Simulation summary

K2PBr5 in I4mm
functional: DFT-LDA
average volume per atom: 30.1 Å³ per atom

AlCuRu2 in Pmmm, No. 47
functional: AM05
average volume per atom: 12.8 Å³ per atom